According to r2SCAN meta-GGA, TiSbTe(010) surface [No. 71] has a surface energy of 0.43 J/m².

According to r²SCAN+D4, W₇Sb₄Se₁₄(0001) surface [No. 147] has a surface energy of 0.11 J/m².

At the r²SCAN+rVV10 level, a (010) slab of K-Pd-Hg compound K₂PdHg₂ [No. 64] shows a surface energy of 0.36 J/m².

According to r2SCAN meta-GGA, a (105) slab of SmIr₂Si₂ (samarium iridium silicide) [No. 139] has a surface energy of 1.85 J/m².